DFT results

crystal & symmetry & method & cell volume per atom [A^3/atom] \\
\hline
ordered MgS0.5Se0.5 & R-3m, no. 166 & PET-OMAD-S (machine-learned potential) & 18.8 \\
PdNiSi2 (palladium nickel silicide) & Pmn21, no. 31 & vdW-DF & 14.5 \\
ordered Ga0.5Al0.375In0.125N & R-3m, no. 166 & PET-OMat-S+D3(BJ) (machine-learned potential) & 9.5 \\
ordered W0.4Mo0.6 & C2/m, no. 12 & PET-MAD-S 1.6 (machine-learned potential) & 15.9 \\
In4N3Br3 & Cm, no. 8 & MACE-MPA-0 (machine-learned potential) & 25.0 \\
Cd2HgSeTe2 & Imm2, no. 44 & PET-MAD-S 1.6 (machine-learned potential) & 33.2 \\
Nb-W-Mo compound NbW2Mo & Cmm2, no. 35 & CHGNet 0.3.0 (machine-learned potential) & 16.6 \\
YSc2AlN4 (yttrium scandium aluminum nitride) & P2/m, no. 10 & SevenNet-l3i5 (machine-learned potential) & 11.8 \\